CsMg$_2$Be$_2$As$_3$ (Pmmm)
functional: SevenNet-l3i5 (machine-learned potential)
lowest zone-center optical phonon frequency (negative if imaginary): -195.2 cm⁻¹

L12 CrPd$_3$, +0.8% isotropic strain within the (001) plane
functional: r2SCAN+rVV10
calculated band-gap energy: 0.00 eV

TaW$_3$Cu$_2$ (Cmmm), +1.5% strain applied along the [010] axis
functional: HSE06
mean density of states in a window of roughly ±0.2 eV centred on E$_F$: 0.565 states/eV per atom
E(ε) − E(0): 2.819 meV per atom
longitudinal stress in uniaxial tension (+) or compression (−): 4.166 GPa

akimotoite (MgSiO$_3$) (R-3), -1.5% strain applied along the [1-100] axis
functional: HSE06+BSE
n at 589 nm including e–h interaction: 1.787
expt.: unstrained MgSiO3 (enstatite): refractive index = 1.65 (approximate average index)

La$_2$Ir$_3$CuZn$_4$ (P-4m2)
functional: r2SCAN+D3(BJ)+SOC
calculated band-gap energy: 0.00 eV

orthorhombic CsPbBr$_3$
functional: BEEF-vdW
formation energy per atom: -1.54 eV per atom

Co$_2$Cu$_2$Ni (P-1), P-1 ordered phase, 50% dissimilar pairs
functional: r²SCAN
net magnetic moment μ: 0.86 Bohr magnetons per atom

Hf7Mo (P4/mmm)
functional: mBEEF
remark: doubtful: it includes the strain energy of another functional's geometry
formation energy per atom: 0.12 eV per atom